Simulation summary

| formula | space group | case | method | remark | calculated electronic band gap [eV] | measured |
|---|---|---|---|---|---|---|
| ordered Ga₀.₇₅Al₀.₂₅As | No. 8 | - | r2SCAN | - | 1.21 | Ga0.75Al0.25As (alloy, F-43m): band gap = 1.81 eV (film, 300 K, direct, reflectivity) |
| AlAs₃Ga₃Sb | No. 8 | +1.6% uniaxial strain along [001] | LDA | doubtful: the gap is so narrow that the bands may be crossed or inverted | 0.10 | - |